Computed values

DFT-r2SCAN run on LiBi₄Ta₃O₁₄ (C2/c) finished: hole eff. mass (directional harmonic avg.) = 1.316 m₀